DFT results

According to optB88-vdW//rev-vdW-DF2, the reaction CHCHCCHCHO* + O* → CCHCCHCHO* + OH* on Ru(0001) (remark: the same calculation in rev-vdW-DF2 missed its lab check) has an activation barrier from the separately adsorbed reactants of 1.47 eV.